- Ru$_3$Mn (P2/m, no. 10), at the lattice parameters of MnFe$_3$: PBE mean distance to the nearest neighbour 2.379 Å, mean distance from the Ru site to its 8 nearest neighbours 2.474 Å
- double perovskite TiLa$_2$MgO$_6$, shear strain of +0.75% between the [010] and [100] directions: PBEsol mean distance to the nearest neighbour 2.052 Å, shortest distance from Mg to its first shell of neighbours 2.054 Å, longest distance from Mg to its first shell of neighbours 2.077 Å
- Ge3Si3N8 (Pm), +3% shear strain between [100] and [010]: PBEsol mean distance to the nearest neighbour 1.763 Å, shortest distance from N to its first shell of neighbours 1.731 Å, longest distance from N to its first shell of neighbours 1.869 Å
- PtZrS4, sheet, on the lattice of HfZrS4: PBEsol mean distance to the nearest neighbour 2.449 Å, height between the outermost atoms 2.948 Å, mean distance from the Pt site to its 6 nearest neighbours 2.401 Å